Simulation summary

Task: estimate the r2SCAN+rVV10 result for AuIn5Te8 (space group C2, #5) (at 300 K).
Answer: frequency below which heat is carried (50%) 19 cm-1 and frequency below which heat is carried (90%) 53 cm-1

Task: estimate the r2SCAN+U+rVV10 result for Sr3Fe2O5Br2 (space group I4/mmm, #139) (at 300 K).
Answer: frequency below which heat is carried (50%) 68 cm-1 and frequency below which heat is carried (90%) 313 cm-1

Task: estimate the r2SCAN+U result for AgNiFeF6 (space group P-31c, #163) (at 300 K).
Answer: frequency below which heat is carried (50%) 50 cm-1 and frequency below which heat is carried (90%) 212 cm-1

Q: What does r2SCAN give for Ba3Ti2O7 (space group Fmm2, #42) (at 300 K)?
A: The frequency below which heat is carried (50%) is 55 cm-1 and the frequency below which heat is carried (90%) is 242 cm-1.